Relaxed structures from a DFT study of interstitial O near the interface of Al2O3 on Ge(001)

They can include metastable forms and reference structures, such as a clean host or a free molecule. Learned potentials proposed many of the starting structures, and made any amorphous part.

A periodic cell (Al52Ge96H4O91), relaxed in HSE06:
243
Lattice="11.3521 0 0 0 11.3521 0 0.9681 0.4424 29.8057" pbc="T T T"
O 8.522 8.746 0.072
Ge 4.981 10.646 0.376
Ge 2.024 1.979 0.524
Ge 4.358 4.252 0.484
Ge 7.452 1.457 0.664
Ge 10.538 4.91 0.701
Ge 1.03 6.561 0.794
Ge 7.436 7.471 0.812
Ge 9.858 9.722 0.862
Ge 3.33 0.353 1.897
Ge 5.949 2.962 1.911
Ge 0.236 3.059 1.881
Ge 3.03 5.767 1.941
Ge 5.81 8.884 1.894
Ge 8.803 5.869 2.099
Ge 0.212 8.491 2.074
Ge 8.744 0.086 2.169
Ge 4.407 7.389 3.207
Ge 1.717 10.165 3.211
Ge 10.233 1.595 3.383
Ge 1.686 4.326 3.425
Ge 7.276 4.447 3.379
Ge 4.624 1.624 3.508
Ge 7.3 10.024 3.523
Ge 10.148 7.247 3.613
Ge 5.856 6.026 4.627
Ge 3.045 8.726 4.745
Ge 0.323 0.166 4.77
Ge 8.746 3.001 4.803
Ge 5.965 0.144 4.921
Ge 3.081 2.956 4.854
Ge 0.272 5.761 4.865
Ge 8.73 8.655 4.972
Ge 4.325 4.705 5.986
Ge 1.651 7.281 6.222
Ge 4.502 10.055 6.242
Ge 10.262 10.082 6.242
Ge 1.708 1.529 6.292
Ge 7.498 1.462 6.299
Ge 10.193 4.364 6.265
Ge 7.296 7.19 6.289
O 5.736 4.038 6.804
Ge 0.262 2.954 7.682
Ge 8.765 5.763 7.683
Ge 3.052 5.894 7.67
Ge 0.256 8.645 7.678
Ge 5.925 8.657 7.681
Ge 8.897 11.44 7.722
Ge 3.127 11.453 7.694
Ge 6.246 2.768 7.917
Ge 1.694 4.391 9.091
Ge 4.548 7.218 9.095
Ge 10.188 7.199 9.107
Ge 1.71 10.031 9.089
Ge 7.387 10.05 9.107
Ge 4.543 1.5 9.151
Ge 10.262 1.541 9.153
Ge 7.528 4.337 9.243
Ge 3.09 2.936 10.523
Ge 6.001 5.793 10.475
Ge 3.117 8.619 10.505
Ge 8.784 8.623 10.546
Ge 0.346 11.468 10.516
Ge 8.905 2.935 10.645
Ge 11.647 5.804 10.55
Ge 6.016 11.481 10.576
Ge 4.569 4.379 11.835
Ge 4.524 10.045 11.896
Ge 10.235 10.097 11.892
Ge 1.702 1.507 12.022
Ge 7.452 1.539 12.048
Ge 10.32 4.336 12.026
Ge 7.355 7.187 11.972
Ge 1.702 7.261 11.979
Ge 5.942 3.027 13.324
Ge 3.18 5.766 13.262
Ge 8.841 5.76 13.347
Ge 5.88 8.64 13.326
Ge 11.63 8.756 13.364
Ge 3.158 11.415 13.403
Ge 8.968 11.491 13.438
Ge 11.598 2.844 13.51
Ge 7.367 10.071 14.614
Ge 4.659 1.478 14.74
Ge 1.833 4.304 14.674
Ge 10.198 7.297 14.703
Ge 7.455 4.313 14.793
Ge 4.476 7.188 14.771
Ge 1.655 10.144 14.927
Ge 10.136 1.608 15.173
Ge 11.782 5.879 15.847
Ge 6.468 0.484 15.984
Ge 6.264 6.046 16.011
Ge 8.559 8.561 16.049
Ge 3.123 2.775 16.129
Ge 2.785 8.348 16.168
Ge 7.933 2.471 16.388
Ge 0.584 0.426 16.576
O 7.46 7.234 16.683
O 1.509 7.057 16.834
H 11.058 5.199 17.025
O 1.774 1.899 17.095
O 6.38 3.132 17.387
O 9.1 9.486 17.393
H 5.965 11.5 17.376
O 3.6 9.111 17.472
O 3.59 3.526 17.668
O 5.787 5.835 17.735
O 8.708 2.325 18.06
O 11.722 10.974 18.082
O 6.482 9.144 18.215
Al 5.254 4.21 18.414
Al 1.845 3.138 18.584
Al 0.993 6.744 18.597
Al 6.603 7.342 18.558
Al 4.789 9.166 18.699
O 1.692 5.077 18.811
Al 7.05 2.392 18.981
O 11.413 3.05 18.987
Al 8.357 9.355 19
O 5.796 1.24 19.209
O 1.267 8.31 19.197
O 10.753 6.193 19.333
O 8.145 7.562 19.396
Al 11.702 9.765 19.387
Al 9.867 2.214 19.543
O 5.062 7.668 19.583
O 6.597 3.924 19.745
O 4.366 4.768 19.838
O 10.069 9.148 19.84
O 4.459 10.382 19.934
Al 11.199 4.566 20.035
O 7.717 10.639 20.06
O 2.492 3.002 20.234
Al 6.033 11.27 20.224
O 8.114 1.873 20.346
Al 2.708 4.915 20.337
Al 9.79 7.421 20.333
O 10.27 0.691 20.559
O 9.763 3.729 20.679
O 1.362 10.685 20.699
Al 5.619 4.416 21.146
O 2.952 6.564 21.088
Al 3.1 10.466 21.094
O 1.06 4.954 21.28
Al 4.523 7.485 21.271
Al 8.554 11.656 21.353
Al 8.398 3.111 21.602
Al 11.626 0.431 21.655
O 5.651 6.117 21.703
O 11.161 7.359 21.721
O 8.772 6.969 21.822
Al 2.726 2.381 21.88
Al 1.391 6.599 21.926
O 3.45 0.643 22.017
O 3.514 8.98 22.009
O 6.26 11.505 21.996
O 4.565 3.288 22.069
O 6.243 8.501 22.117
O 0.973 1.883 22.329
O 7.259 4.208 22.336
Al 7.07 6.969 22.286
O 8.81 1.667 22.571
O 8.5 10.333 22.681
Al 4.905 0.588 23.064
Al 10.034 7.095 23.058
Al 6.76 9.86 23.11
O 11.274 10.882 23.158
O 2.577 3.238 23.503
O 1.703 6.689 23.587
Al 4.298 3.445 23.815
Al 3.853 9.058 23.765
O 5.11 10.367 23.871
O 7.387 6.43 23.955
Al 9.761 10.243 23.97
Al 0.897 2.684 24.051
Al 7.105 4.577 24.096
O 10.374 5.778 24.233
O 10.004 8.45 24.175
O 4.826 1.814 24.315
Al 8.865 1.828 24.284
O 10.294 2.886 24.422
O 4.425 7.586 24.39
O 5.298 4.762 24.528
O 7.37 2.754 24.557
O 2.587 10.017 24.639
Al 1.045 10.909 24.564
Al 12.117 5.917 24.726
O 7.131 9.108 24.836
O 9.028 11.56 24.99
O 1.313 1.229 25.057
O 0.867 4.232 25.179
Al 9.927 4.387 25.384
Al 4.891 6.33 25.439
Al 7.63 7.457 25.373
O 11.211 10.062 25.582
O 8.15 4.698 25.663
Al 10.709 8.252 25.934
Al 5.172 1.459 26.057
O 12.012 6.983 26.135
O 6.577 11.722 26.172
Al 7.302 3.223 26.31
Al 6.413 9.968 26.265
O 9.036 7.632 26.404
Al 3.239 10.149 26.363
O 3.712 0.582 26.467
O 6.328 6.874 26.47
O 2.746 3.098 26.679
O 3.754 5.875 26.721
Al 8.392 11.667 26.721
Al 2.111 1.44 26.762
O 5.667 2.959 26.815
O 8.517 2.135 26.886
Al 0.897 3.834 26.954
O 10.44 4.049 27.04
O 2.752 8.511 26.961
O 4.87 9.605 26.95
O 1.682 10.971 27.224
Al 2.132 6.841 27.263
O 7.906 9.957 27.32
Al 11.253 10.567 27.431
O 11.923 2.164 27.487
Al 3.425 4.362 27.626
O 10.696 8.903 27.646
O 9.973 11.736 27.58
Al 10.129 2.271 27.758
O 1.747 5.097 27.863
Al 8.969 8.659 27.932
Al 6.375 6.828 28.277
Al 3.867 8.618 28.43
H 5.475 10.627 28.83
O 6.211 5.204 28.891
O 7.985 7.463 28.894
O 2.584 1.359 29.009
O 2.527 7.332 28.966
Al 2.121 11.039 28.991
H 10.915 5.094 29.133
O 5.237 7.803 29.064
O 11.759 10.782 29.298
O 9.588 2.613 29.416
O 3.922 3.784 29.375
O 3.285 9.923 29.451
O 7.271 0.825 29.638

A periodic cell (Al52Ge96H4O91, charge -2), relaxed in HSE06:
243
Lattice="11.3521 0 0 0 11.3521 0 0.9681 0.4424 29.8057" pbc="T T T"
O 8.527 8.73 0.055
Ge 5.013 10.569 0.443
Ge 2.041 1.959 0.514
Ge 4.38 4.239 0.483
Ge 7.45 1.432 0.673
Ge 10.582 4.899 0.746
Ge 1.066 6.561 0.814
Ge 7.458 7.447 0.827
Ge 9.868 9.707 0.864
Ge 3.344 0.329 1.891
Ge 5.958 2.94 1.917
Ge 0.3 3.059 1.919
Ge 3.059 5.746 1.954
Ge 5.852 8.811 1.989
Ge 8.838 5.865 2.123
Ge 0.226 8.484 2.091
Ge 8.765 0.072 2.16
Ge 1.749 10.135 3.24
Ge 4.466 7.263 3.315
Ge 10.28 1.562 3.36
Ge 7.325 4.412 3.386
Ge 4.624 1.606 3.506
Ge 1.766 4.306 3.473
Ge 7.339 10.023 3.544
Ge 10.182 7.238 3.648
Ge 0.322 0.138 4.781
Ge 8.83 2.989 4.78
Ge 5.933 5.894 4.785
Ge 3.074 8.66 4.766
Ge 5.974 0.152 4.933
Ge 3.167 2.946 4.94
Ge 0.322 5.751 4.875
Ge 8.764 8.666 4.982
Ge 4.537 4.501 6.242
Ge 4.54 9.996 6.218
Ge 1.655 1.556 6.269
Ge 7.487 1.555 6.257
Ge 10.205 4.398 6.273
Ge 7.364 7.203 6.326
Ge 1.669 7.261 6.263
Ge 10.262 10.086 6.28
O 4.573 1.569 6.484
Ge 3.42 0.397 7.482
Ge 5.715 2.733 7.475
Ge 8.872 0.163 7.707
Ge 11.59 2.964 7.689
Ge 8.773 5.762 7.729
Ge 3.127 5.873 7.68
Ge 5.929 8.633 7.696
Ge 0.31 8.688 7.731
Ge 7.288 4.254 8.978
Ge 1.842 10.192 8.95
Ge 1.709 4.393 9.09
Ge 4.53 7.247 9.145
Ge 10.205 7.227 9.099
Ge 7.375 10.09 9.096
Ge 10.238 1.568 9.176
Ge 4.566 1.559 9.322
Ge 6.019 5.79 10.428
Ge 8.764 2.999 10.514
Ge 11.645 5.817 10.537
Ge 8.78 8.649 10.528
Ge 3.059 8.688 10.467
Ge 0.367 11.464 10.466
Ge 3.058 2.967 10.609
Ge 6.034 11.49 10.642
Ge 4.57 4.434 11.845
Ge 10.24 4.34 11.942
Ge 7.336 7.202 11.944
Ge 4.497 10.045 11.902
Ge 10.242 10.127 11.867
Ge 1.645 1.513 12.037
Ge 1.701 7.287 11.962
Ge 7.471 1.578 12.051
Ge 5.934 3.052 13.317
Ge 3.169 5.801 13.269
Ge 8.823 5.779 13.318
Ge 5.866 8.646 13.32
Ge 11.619 8.772 13.346
Ge 3.141 11.44 13.4
Ge 8.973 11.508 13.427
Ge 11.526 2.868 13.479
Ge 1.795 4.317 14.642
Ge 7.353 10.094 14.599
Ge 4.649 1.506 14.731
Ge 10.182 7.313 14.68
Ge 7.459 4.321 14.788
Ge 4.475 7.2 14.783
Ge 1.65 10.15 14.918
Ge 10.137 1.596 15.168
Ge 11.767 5.901 15.83
Ge 6.46 0.514 15.971
Ge 6.263 6.048 16.007
Ge 8.548 8.579 16.031
Ge 3.101 2.796 16.108
Ge 2.79 8.368 16.169
Ge 7.981 2.46 16.356
Ge 0.586 0.421 16.571
O 7.446 7.254 16.691
O 1.5 7.071 16.833
H 11.05 5.232 17.022
O 1.773 1.899 17.1
O 6.379 3.141 17.394
O 9.099 9.483 17.392
H 5.96 11.498 17.354
O 3.578 9.125 17.5
O 3.575 3.542 17.659
O 5.789 5.841 17.741
O 8.715 2.33 18.062
O 11.721 10.979 18.091
O 6.483 9.159 18.226
Al 5.258 4.211 18.401
Al 6.609 7.347 18.538
Al 1.852 3.133 18.57
Al 0.983 6.746 18.578
Al 4.79 9.173 18.7
O 1.682 5.081 18.816
Al 7.053 2.403 18.964
O 11.42 3.049 18.988
Al 8.353 9.36 18.992
O 5.793 1.263 19.232
O 1.256 8.3 19.214
O 10.747 6.193 19.332
O 8.142 7.567 19.397
Al 11.701 9.765 19.382
Al 9.869 2.217 19.534
O 5.065 7.673 19.581
O 6.614 3.933 19.752
O 4.37 4.761 19.834
O 10.067 9.152 19.842
O 4.467 10.387 19.942
Al 11.207 4.568 20.025
O 7.723 10.645 20.059
O 2.495 3.003 20.231
Al 6.041 11.279 20.22
O 8.119 1.873 20.339
Al 2.71 4.915 20.328
Al 9.788 7.424 20.325
O 10.277 0.696 20.563
O 9.768 3.732 20.675
O 1.369 10.684 20.701
Al 5.624 4.416 21.139
O 2.958 6.56 21.087
Al 3.106 10.466 21.094
O 1.062 4.954 21.28
Al 4.526 7.483 21.264
Al 8.561 11.662 21.349
Al 8.397 3.115 21.589
Al 11.634 0.433 21.654
O 5.652 6.117 21.702
O 11.163 7.361 21.718
O 8.776 6.964 21.816
Al 2.736 2.383 21.876
Al 1.393 6.6 21.916
O 3.458 0.644 22.016
O 3.518 8.978 22.008
O 6.271 11.504 21.997
O 4.575 3.286 22.069
O 6.255 8.5 22.113
O 0.984 1.883 22.329
O 7.267 4.215 22.334
Al 7.075 6.966 22.28
O 8.809 1.673 22.568
O 8.512 10.332 22.675
Al 4.913 0.584 23.06
Al 10.037 7.09 23.051
Al 6.771 9.86 23.105
O 11.287 10.884 23.157
O 2.588 3.238 23.501
O 1.705 6.689 23.578
Al 4.309 3.44 23.816
Al 3.86 9.055 23.766
O 7.398 6.43 23.948
O 5.117 10.362 23.86
Al 9.774 10.24 23.966
Al 0.909 2.68 24.054
Al 7.112 4.578 24.091
O 10.38 5.773 24.222
O 10.007 8.445 24.168
O 4.834 1.808 24.312
Al 8.869 1.828 24.283
O 10.302 2.883 24.413
O 4.43 7.576 24.378
O 7.372 2.756 24.545
O 5.306 4.761 24.524
O 2.594 10.017 24.634
Al 1.053 10.912 24.573
Al 12.123 5.916 24.72
O 7.14 9.104 24.827
O 9.034 11.554 24.977
O 1.325 1.231 25.061
O 0.873 4.231 25.171
Al 9.935 4.383 25.376
Al 4.894 6.328 25.441
Al 7.638 7.454 25.371
O 11.211 10.058 25.573
O 8.159 4.695 25.654
Al 10.708 8.249 25.931
Al 5.183 1.447 26.056
O 12.012 6.98 26.126
O 6.589 11.711 26.162
Al 7.312 3.218 26.301
Al 6.425 9.959 26.264
O 9.041 7.626 26.401
Al 3.244 10.146 26.365
O 3.721 0.579 26.464
O 6.337 6.865 26.459
O 2.751 3.102 26.678
O 3.753 5.87 26.713
Al 8.404 11.654 26.712
Al 2.124 1.442 26.791
O 8.536 2.126 26.844
O 5.684 2.945 26.804
O 2.753 8.502 26.946
O 4.875 9.592 26.916
Al 0.898 3.834 26.951
O 10.443 4.05 27.029
O 1.686 10.966 27.21
Al 2.127 6.839 27.267
O 7.921 9.945 27.307
Al 11.261 10.558 27.438
O 11.92 2.166 27.478
Al 3.423 4.365 27.639
O 10.706 8.893 27.636
O 9.981 11.728 27.567
Al 10.129 2.265 27.754
O 1.745 5.099 27.852
Al 8.98 8.651 27.953
Al 6.391 6.812 28.274
Al 3.864 8.6 28.422
O 6.214 5.186 28.866
O 7.993 7.447 28.891
H 5.552 10.498 28.9
O 2.578 1.36 28.97
O 2.525 7.332 28.962
O 5.238 7.786 29.029
Al 2.126 11.035 28.986
H 10.961 5.092 29.175
O 11.769 10.76 29.283
O 9.553 2.599 29.387
O 3.936 3.773 29.356
O 3.298 9.924 29.413
O 7.282 0.762 29.664

A periodic cell (Al52Ge96H4O91, charge +1, net moment 1 μB), relaxed in HSE06:
243
Lattice="11.3521 0 0 0 11.3521 0 0.9681 0.4424 29.8057" pbc="T T T"
O 8.519 8.749 0.074
Ge 4.982 10.628 0.375
Ge 2.029 1.978 0.514
Ge 4.364 4.248 0.476
Ge 7.453 1.447 0.657
Ge 10.552 4.907 0.697
Ge 1.039 6.561 0.793
Ge 7.437 7.469 0.808
Ge 9.859 9.72 0.857
Ge 3.329 0.348 1.88
Ge 5.952 2.955 1.9
Ge 0.255 3.064 1.883
Ge 3.041 5.763 1.936
Ge 5.809 8.867 1.902
Ge 8.812 5.874 2.083
Ge 0.217 8.492 2.066
Ge 8.749 0.083 2.166
Ge 4.421 7.359 3.226
Ge 1.723 10.164 3.196
Ge 7.296 4.439 3.35
Ge 10.251 1.589 3.365
Ge 1.711 4.325 3.431
Ge 4.626 1.613 3.487
Ge 7.306 10.016 3.514
Ge 10.152 7.247 3.602
Ge 5.882 5.984 4.641
Ge 3.048 8.729 4.731
Ge 0.33 0.164 4.762
Ge 8.774 3.011 4.769
Ge 5.964 0.137 4.899
Ge 3.109 2.943 4.859
Ge 0.279 5.767 4.851
Ge 8.734 8.653 4.966
Ge 4.302 4.722 6.004
Ge 7.453 1.528 6.247
Ge 1.597 7.343 6.197
Ge 4.506 10.053 6.23
Ge 10.222 10.128 6.233
Ge 1.718 1.525 6.284
Ge 10.207 4.368 6.251
Ge 7.307 7.183 6.285
O 5.45 4.217 7.247
Ge 2.994 5.959 7.618
Ge 8.843 0.146 7.701
Ge 0.273 2.956 7.67
Ge 8.781 5.76 7.676
Ge 5.925 8.65 7.669
Ge 11.57 8.693 7.668
Ge 3.136 11.45 7.688
Ge 6.229 2.791 7.927
Ge 10.265 1.543 9.133
Ge 1.717 4.4 9.055
Ge 4.544 7.199 9.063
Ge 10.2 7.203 9.092
Ge 1.717 10.028 9.075
Ge 7.386 10.048 9.087
Ge 4.574 1.465 9.151
Ge 7.566 4.324 9.239
Ge 6.011 5.779 10.447
Ge 3.13 2.945 10.486
Ge 11.667 5.804 10.522
Ge 3.126 8.61 10.488
Ge 8.789 8.624 10.527
Ge 0.353 11.47 10.498
Ge 8.931 2.93 10.648
Ge 6.017 11.45 10.583
Ge 4.593 4.377 11.83
Ge 7.353 7.185 11.945
Ge 4.523 10.025 11.899
Ge 10.252 10.088 11.869
Ge 1.735 1.512 11.97
Ge 7.455 1.53 12.025
Ge 10.345 4.344 12.005
Ge 1.716 7.251 11.96
Ge 5.959 3.01 13.328
Ge 3.194 5.76 13.257
Ge 8.869 5.777 13.325
Ge 5.885 8.626 13.33
Ge 11.631 8.74 13.349
Ge 3.161 11.426 13.393
Ge 8.956 11.473 13.413
Ge 11.648 2.86 13.47
Ge 7.383 10.049 14.614
Ge 4.665 1.468 14.749
Ge 1.855 4.304 14.678
Ge 10.214 7.293 14.71
Ge 7.496 4.314 14.759
Ge 4.489 7.175 14.767
Ge 1.659 10.13 14.891
Ge 10.206 1.578 15.071
Ge 11.793 5.868 15.852
Ge 6.448 0.426 15.997
Ge 6.292 6.035 16.026
Ge 3.134 2.777 16.139
Ge 8.576 8.553 16.061
Ge 2.782 8.335 16.187
Ge 7.817 2.473 16.442
Ge 0.617 0.436 16.605
O 7.477 7.227 16.685
O 1.513 7.051 16.84
H 11.066 5.184 17.024
O 1.776 1.9 17.104
O 6.351 3.128 17.386
O 9.099 9.494 17.397
H 5.948 11.49 17.401
O 3.593 9.12 17.473
O 3.59 3.529 17.677
O 5.798 5.831 17.742
O 8.685 2.313 18.053
O 11.721 10.983 18.093
O 6.472 9.138 18.21
Al 5.23 4.223 18.434
Al 1.835 3.15 18.6
Al 0.99 6.744 18.612
Al 6.596 7.345 18.581
Al 4.781 9.164 18.707
O 1.69 5.079 18.816
Al 7.037 2.385 19.017
O 11.401 3.054 18.986
Al 8.361 9.357 19.009
O 5.796 1.22 19.194
O 1.266 8.319 19.185
O 10.748 6.194 19.336
O 8.144 7.566 19.4
Al 11.7 9.767 19.406
Al 9.86 2.213 19.557
O 5.053 7.666 19.589
O 6.569 3.921 19.736
O 10.067 9.149 19.844
O 4.354 4.781 19.852
O 4.452 10.381 19.938
Al 11.189 4.57 20.047
O 7.715 10.64 20.061
O 2.486 3.007 20.242
Al 6.028 11.261 20.231
Al 9.788 7.423 20.344
O 8.11 1.881 20.36
Al 2.698 4.921 20.355
O 10.262 0.69 20.561
O 9.758 3.727 20.687
O 1.357 10.687 20.704
O 2.943 6.573 21.094
Al 3.095 10.468 21.104
Al 5.615 4.418 21.161
O 1.051 4.961 21.285
Al 4.519 7.489 21.285
Al 8.541 11.649 21.37
Al 8.409 3.106 21.632
Al 11.617 0.434 21.664
O 5.65 6.12 21.705
O 11.156 7.364 21.722
O 8.769 6.967 21.824
Al 2.722 2.38 21.889
Al 1.385 6.606 21.937
O 3.451 0.646 22.019
O 3.509 8.983 22.013
O 6.265 11.515 21.995
O 4.561 3.287 22.073
O 6.24 8.504 22.114
O 0.967 1.886 22.329
O 7.253 4.206 22.332
Al 7.068 6.972 22.292
O 8.816 1.657 22.585
O 8.496 10.326 22.687
Al 4.908 0.592 23.067
Al 10.029 7.094 23.064
Al 6.758 9.853 23.122
O 11.27 10.881 23.16
O 2.573 3.24 23.505
O 1.699 6.695 23.595
Al 4.293 3.445 23.823
Al 3.85 9.061 23.77
O 5.11 10.368 23.867
O 7.387 6.43 23.956
Al 9.76 10.24 23.979
Al 0.893 2.686 24.057
Al 7.102 4.577 24.099
O 10.373 5.776 24.234
O 10.001 8.448 24.179
O 4.824 1.815 24.319
Al 8.864 1.826 24.302
O 10.29 2.888 24.424
O 4.427 7.584 24.379
O 5.296 4.763 24.526
O 7.368 2.757 24.555
O 2.585 10.018 24.641
Al 1.042 10.908 24.568
Al 12.115 5.917 24.732
O 7.127 9.104 24.84
O 9.023 11.554 24.995
O 1.311 1.228 25.057
O 0.865 4.232 25.182
Al 9.924 4.389 25.389
Al 4.889 6.332 25.437
Al 7.631 7.454 25.377
O 11.207 10.061 25.582
O 8.147 4.7 25.666
Al 10.709 8.25 25.939
Al 5.17 1.458 26.062
O 12.01 6.98 26.141
O 6.574 11.721 26.176
Al 7.299 3.225 26.312
Al 6.411 9.966 26.27
O 9.036 7.629 26.407
Al 3.236 10.148 26.366
O 3.71 0.58 26.469
O 6.325 6.876 26.47
O 2.747 3.096 26.674
O 3.752 5.876 26.717
Al 8.389 11.664 26.726
Al 2.11 1.439 26.761
O 5.665 2.96 26.817
O 8.52 2.135 26.874
Al 0.897 3.834 26.957
O 10.44 4.051 27.044
O 2.751 8.509 26.962
O 4.868 9.603 26.953
O 1.679 10.969 27.222
Al 2.133 6.839 27.264
O 7.903 9.954 27.322
Al 11.25 10.568 27.432
O 11.922 2.163 27.485
Al 3.429 4.36 27.619
O 10.695 8.904 27.649
O 9.969 11.736 27.584
Al 10.129 2.27 27.754
O 1.752 5.093 27.866
Al 8.968 8.659 27.932
Al 6.375 6.829 28.276
Al 3.87 8.618 28.43
H 5.484 10.602 28.828
O 6.217 5.202 28.886
O 7.984 7.463 28.893
O 2.581 1.36 29.003
O 2.534 7.329 28.967
Al 2.121 11.038 28.988
H 10.926 5.079 29.133
O 5.237 7.801 29.069
O 11.759 10.784 29.297
O 9.584 2.611 29.412
O 3.929 3.781 29.37
O 3.284 9.923 29.452
O 7.275 0.804 29.642
